Task: estimate the r²SCAN + spin-orbit coupling result for holes in orthorhombic PbZrO3 in Amm2.
Answer: Seebeck coefficient S at T = 300 K and doping concentration 1e+18 cm⁻³ 450 μV K⁻¹, Seebeck coefficient S at T = 300 K and doping concentration 1e+19 cm⁻³ 256 μV K⁻¹, Seebeck coefficient S at T = 300 K and doping concentration 1e+20 cm⁻³ 95 μV K⁻¹ and Seebeck coefficient S at T = 300 K and doping concentration 1e+21 cm⁻³ 73 μV K⁻¹

Task: estimate the r²SCAN + spin-orbit coupling result for electrons in Mg4ZnSe5 in R3m.
Answer: Seebeck coefficient S at T = 300 K and doping concentration 1e+18 cm⁻³ -299 μV K⁻¹, Seebeck coefficient S at T = 300 K and doping concentration 1e+19 cm⁻³ -127 μV K⁻¹ and Seebeck coefficient S at T = 300 K and doping concentration 1e+20 cm⁻³ -30 μV K⁻¹

Task: estimate the HSE06 + spin-orbit coupling result for holes in monoclinic MgBe2Te3 in Cc.
Answer: Seebeck coefficient S at T = 300 K and doping concentration 1e+18 cm⁻³ 450 μV K⁻¹, Seebeck coefficient S at T = 300 K and doping concentration 1e+19 cm⁻³ 262 μV K⁻¹, Seebeck coefficient S at T = 300 K and doping concentration 1e+20 cm⁻³ 109 μV K⁻¹ and Seebeck coefficient S at T = 300 K and doping concentration 1e+21 cm⁻³ 33 μV K⁻¹

Q: What does r²SCAN + spin-orbit coupling give for electrons in monoclinic ordered Hf0.5Zr0.5O2 in P2_1/c?
A: The Seebeck coefficient S at T = 300 K and doping concentration 1e+18 cm⁻³ is -601 μV K⁻¹, the Seebeck coefficient S at T = 300 K and doping concentration 1e+19 cm⁻³ is -407 μV K⁻¹, the Seebeck coefficient S at T = 300 K and doping concentration 1e+20 cm⁻³ is -234 μV K⁻¹ and the Seebeck coefficient S at T = 300 K and doping concentration 1e+21 cm⁻³ is -115 μV K⁻¹.

Q: What does HSE06 + spin-orbit coupling give for electrons in SnGe2F6 in C2/c?
A: The Seebeck coefficient S at T = 300 K and doping concentration 1e+18 cm⁻³ is -557 μV K⁻¹, the Seebeck coefficient S at T = 300 K and doping concentration 1e+19 cm⁻³ is -360 μV K⁻¹, the Seebeck coefficient S at T = 300 K and doping concentration 1e+20 cm⁻³ is -176 μV K⁻¹ and the Seebeck coefficient S at T = 300 K and doping concentration 1e+21 cm⁻³ is -53 μV K⁻¹.

Task: estimate the r²SCAN + spin-orbit coupling result for holes in Li4Be3(PO4)3Cl in P-43n (remark: The holes are so heavy that they may hop rather than move in bands, which the calculation assumes).
Answer: Seebeck coefficient S at T = 300 K and doping concentration 1e+18 cm⁻³ 834 μV K⁻¹, Seebeck coefficient S at T = 300 K and doping concentration 1e+19 cm⁻³ 636 μV K⁻¹, Seebeck coefficient S at T = 300 K and doping concentration 1e+20 cm⁻³ 438 μV K⁻¹ and Seebeck coefficient S at T = 300 K and doping concentration 1e+21 cm⁻³ 243 μV K⁻¹

Task: estimate the r²SCAN + spin-orbit coupling result for electrons in orthorhombic Bi4Ti3O12 in Aea2.
Answer: Seebeck coefficient S at T = 300 K and doping concentration 1e+18 cm⁻³ -512 μV K⁻¹, Seebeck coefficient S at T = 300 K and doping concentration 1e+19 cm⁻³ -315 μV K⁻¹, Seebeck coefficient S at T = 300 K and doping concentration 1e+20 cm⁻³ -133 μV K⁻¹ and Seebeck coefficient S at T = 300 K and doping concentration 1e+21 cm⁻³ -49 μV K⁻¹

Q: What does HSE06 + spin-orbit coupling give for holes in Ga2Si2O7 in P21/c (remark: The holes are so heavy that they may hop rather than move in bands, which the calculation assumes)?
A: The Seebeck coefficient S at T = 300 K and doping concentration 1e+18 cm⁻³ is 807 μV K⁻¹, the Seebeck coefficient S at T = 300 K and doping concentration 1e+19 cm⁻³ is 608 μV K⁻¹, the Seebeck coefficient S at T = 300 K and doping concentration 1e+20 cm⁻³ is 410 μV K⁻¹ and the Seebeck coefficient S at T = 300 K and doping concentration 1e+21 cm⁻³ is 210 μV K⁻¹.